Simulation summary

a-InGaZnO4 cooled at a rate of 270 × 10¹² K/s, In atom (bonded to 6 O; 3.94 Å from the defect) at an O vacancy (charge +2; the missing O was bonded to 1 In, 1 Ga and 1 Zn; nearest metals Zn at 2.0 Å, In at 2.3 Å, Ga at 2.5 Å, Zn at 3.1 Å and In at 3.3 Å); r²SCAN (remark: not checked against measurements; a learned potential made the glass; without the cell's charged background, about 0.2 eV higher per unit of positive charge; with the core hole its sign may differ); In 1s binding energy shift in the initial-state approximation, relative to the In mean in the pristine film: 0.15 eV; In 1s binding energy shift in the initial-state approximation, relative to the same atom without the defect: 0.05 eV
reaction Mo(CH3NCH2)(N(CH3)2)3* → Mo(N(CH3)2)3* + CH3NCH2* on Mo(111); harmonic transition-state theory on rev-vdW-DF2 (remark: this method missed its lab check on barriers); log10 kf(200 °C) in s⁻¹: 12.4; log10 kf(300 °C) in s⁻¹: 12.5; log10 kf(400 °C) in s⁻¹: 12.5; log10 of the reverse rate coefficient in s⁻¹ per surface site at 300 °C, for unit coverages of the reacting species: -9.2
gas-phase reaction ZnCl(OPh) → ZnCl + OPh; a collision-limit estimate on CCSD(T)//PBE0-D3(BJ) (remark: not checked against measurements); upper bound on log10(k∞/s⁻¹) at 200 °C: -15.0; upper bound on log10(k∞/s⁻¹) at 300 °C: -9.2; upper bound on log10(k∞/s⁻¹) at 400 °C: -5.1
clean Ru(0001), reaction HfCp(NMe2)3 → C11H22HfN3* + H* (by C-H scission; HfCp(NMe2)3 = (cyclopentadienyl)tris(dimethylamido)hafnium) at a full inhibitor layer of hexafluoroacetylacetone (enol) (bound by Hhfac → C5HO2F6* + ½ H2; 2.5 per nm²), less one molecule per cell,, A = 1.57 nm² per cell; rev-vdW-DF2//r²SCAN+rVV10 (remark: not checked against measurements; a product has no bond to the surface, and might desorb); ΔEr for forming the adsorbed products from the non-interacting reactants: -1.77 eV
CF2 on H-terminated Si(110), all top-layer Si dangling bonds capped by H, coverage 0.80 per nm², reacted: CHF2 (with H from the surface, on Si); r²SCAN+rVV10 (remark: not checked against measurements; other products may be lower); reactive adsorption energy from the gas (negative if exothermic): -2.66 eV
aqueous-phase conversion of [Ge(C2H3O2)(OH)4]⁻ to [Ge(C2H3O2)(OH)5]²⁻ that consumes H2O and liberates H⁺, ligand, in any protonation state: acetate; ωB97M-V/C-PCM//B3LYP-D4 with no outer waters and a literature proton hydration energy (remark: the same calculation in ωB97M-V/SMD missed its lab check); −log₁₀ Ka (T = 25 °C): 22.5
amorphous InGaZnO_x (In/Ga/Zn molar ratio 1/1/4), O atom (bonded to 2 Ga and 1 Zn; 3.66 Å from the defect) at an O vacancy (charge +2; the missing O was bonded to 1 In, 1 Ga and 2 Zn; nearest metals Zn at 1.7 Å, Zn at 2.1 Å, Ga at 2.3 Å, In at 2.7 Å and Zn at 3.1 Å); r²SCAN (remark: such values missed their lab check; a learned potential made the glass); oxygen-17 quadrupolar coupling C_Q: 5.34 MHz; ηQ: 0.48
the aqueous cleavage of the Si-O bond of Si(CH3)(OH)2-OSi(OH)3 (a cluster model of a low-k organosilicate) by HF with H3O⁺, 3 further explicit waters, etchant at 1 mol/L, its parts already together, associative path; ωB97M-V/C-PCM//B3LYP-D4 (remark: this method missed its lab check); ΔG of the reactant complex vs. separated reactants (25 °C): 15.3 kJ mol⁻¹; free energy of TS1 with respect to the isolated reactants at 25 °C (Si–F formation with 2 H transfers): 49.2 kJ mol⁻¹; free energy of intermediate 1 (adduct) at 25 °C with respect to the separated reactants: 19.7 kJ mol⁻¹; G(TS2) − G(separated reactants) for H transfer at 25 °C: 47.0 kJ mol⁻¹; free energy of intermediate 2 (an adduct) with respect to the isolated reactants at 25 °C: 38.4 kJ mol⁻¹; ΔG(separated reactants → adduct IM3) at 25 °C: 38.2 kJ mol⁻¹
near-interface oxygen vacancy in a-HfO2/a-In2O3, at a depth of 0.3 Å in amorphous In2O3 from interface 2, with 2 Hf and 2 In nearest neighbors; r²SCAN (remark: one site in one model; one charge is only metastable; the defect moves or rebonds away from this site; not converged with the cell's size; a lower structure may be missing; the same calculation in HSE06 missed its lab check); (+2/0) charge transition level above the VBM of amorphous In2O3: 2.66 eV
dissociation of adsorbed SiHCl into SiH* and Cl* on Si-terminated Mo5Si3(110); r²SCAN+rVV10//rev-vdW-DF2 (remark: not checked against measurements); reaction energy for separately adsorbed reactants and products: -0.42 eV
Cu_Co defect 0.9 Å beneath the Co/Si-terminated (100) surface of CoSi; BEEF-vdW on rescaled rev-vdW-DF2 geometries (remark: the same calculation in rev-vdW-DF2 missed its lab check on pure metals; the clean slab may be magnetic); substitution energy of Cu for Co relative to solid Cu and ferromagnetic bulk Co: 0.91 eV
gaseous SeO⁻, doublet, anion of: selenium monoxide; ωB97X-D3(BJ); Se–O distance: 1.714 Å